DFT results

We ran r2SCAN+rVV10 on the reaction O-H* + Mn(iPr-amd)2 → O-Mn(iPr-amd)* + HiPr-amd (Mn(iPr-amd)2 = bis(N,N'-diisopropylacetamidinato)manganese) on SiOCH model surface of methylated a-SiO₂ (2.8 Si-CH₃/nm², 1.4 OH/nm²) (cell footprint 1.45 nm²) (remark: one patch of a glass that a learned potential made; the slab may have a lower form) and found that its length of the new Mn-O bond in the product is 1.87 Å.
When the reaction Co(CO)3(NO) → O* + C3CoNO3* at a full inhibitor layer of aniline (bound by aniline → C6H6N* + ½ H2; 4.5 per nm²) on clean TiN (100) facet (1.78 nm² periodic slab, gas held at 10 Pa) is calculated with transition-state theory on r2SCAN+rVV10 (remark: not checked against measurements; with estimated vibrations), the log10(r_net / s⁻¹) per site at 150 °C, competing reactions neglected is -22.3, the log10(r_net / s⁻¹) per site at 250 °C, competing reactions neglected is -18.5 and the log10(r_net / s⁻¹) per site at 350 °C, competing reactions neglected is -15.8.
We ran transition-state theory on r2SCAN+rVV10 on tricarbonyl(trimethylenemethane)ruthenium adsorbed on a full inhibitor layer of 2,2,6,6-tetramethyl-3,5-heptanedione (enol) (bound by Hthd → C11H19O2* + ½ H2; 1.3 per nm²) on clean (111) facet of Cu (cell footprint 1.48 nm²) (remark: not checked against measurements; the inhibitors move aside, over an unknown barrier; with estimated vibrations) and found that its base-10 logarithm of the Arrhenius A factor for non-dissociative desorption in s⁻¹ at 250 °C is 18.1, its log10(k_des/s⁻¹) for molecular desorption at 250 °C is 11.3 and its log10(k_des/s⁻¹) for molecular desorption at 350 °C is 12.4.
When the reaction [C2H5O]* + MoCl5 → Cl* + [C2H5O]MoCl4 at a full inhibitor layer of ethanol (bound by EtOH + OH* → C2H5O* + H2O; 4.5 per nm²) on hydroxylated monoclinic ZrO2(-111), with 4.5 bridging OH per nm² (1.33 nm² cell, gas at 10 Pa) is calculated with transition-state theory on rev-vdW-DF2//r2SCAN+rVV10 (remark: not checked against measurements; in the adsorbed product the ligand only bridges to the surface; with estimated vibrations), the E_a,des of the gaseous product at 400 °C (Arrhenius) is 1.09 eV and the log10(k_des/s⁻¹) of the gaseous product at 400 °C is 11.1.
When the reaction AlCl3 → AlCl2* + Cl* at a full inhibitor layer of butanethiol (bound by BuSH → C4H9S* + ½ H2; 6.1 per nm²), less one molecule per cell, on clean (110) facet of W (cell footprint 1.48 nm²) is calculated with optB88-vdW//r2SCAN+rVV10 (remark: not checked against measurements; the inhibitors move aside, over an unknown barrier; the reference layer relaxed to a lower form; the top may be a constrained point on the way into the layer), the apparent barrier (transition state vs. separated reactants) is 0.24 eV.
We ran r2SCAN+rVV10 on the reaction Hf(NMe2)4 → C8H23HfN4* + H* (by C-H scission; Hf(NMe2)4 = tetrakis(dimethylamido)hafnium) at a full inhibitor layer of CF3C2H4SH (bound by CF3C2H4SH → C3H4SF3* + ½ H2; 5.7 per nm²) on clean (0001) facet of Ru (cell footprint 1.57 nm²) (remark: not checked against measurements; a surface atom is drawn up, over an unknown barrier; from a constrained structure, not a true saddle) and found that its apparent barrier (transition state vs. separated reactants) is 4.73 eV, its energy barrier with respect to the adsorbed state is 5.27 eV and its shift of the transition-state energy by the inhibitor, inhibited less uninhibited surface, each at its best site is 8.31 eV.
We ran transition-state theory on r2SCAN+rVV10 on the reaction N-H* + Ir(MeCp)(chd) → N-Ir(MeCp)(chd·H)* (Ir(MeCp)(chd) = (1,3-cyclohexadiene)(methylcyclopentadienyl)iridium) on amorphous Si₃N₄ with 4.3 NH₂ and 4.3 NH per 100 Å² of surface (1.16 nm² periodic slab, gas held at 10 Pa) (remark: this method missed its lab check on sticking probabilities; its edge-sharing tetrahedra may be unusually reactive; one patch of a glass that a learned potential made; the saddle may be that of another motion; the slab has a lower form; with estimated vibrations) and found that its log10(A / s⁻¹) for the reaction from the adsorbed state at 250 °C is 12.0 and its log10 of the surface reaction rate constant relative to the adsorbed state, k in s⁻¹, T = 250 °C is -7.8.
When the reaction O-H* + HfCl4 → O-HfCl3* + HCl at a full inhibitor layer of 1,2,4-triazole (bound by triazole + OH* → C2H2N3* + H2O; 4.2 per nm²), less one molecule per cell, on amorphous HfO2 with 6.7 OH per nm² (1.19 nm² cell, gas at 10 Pa) is calculated with transition-state theory on ωB97M-V//r2SCAN+rVV10 (remark: not checked against measurements; an unconfirmed saddle; one patch of a glass that a learned potential made; other bonds change too; with estimated vibrations), the log10(r_net / s⁻¹) per site at 150 °C, competing reactions neglected is -1.4, the log10(r_net / s⁻¹) per site at 250 °C, competing reactions neglected is 1.3 and the log10(r_net / s⁻¹) per site at 350 °C, competing reactions neglected is 1.9.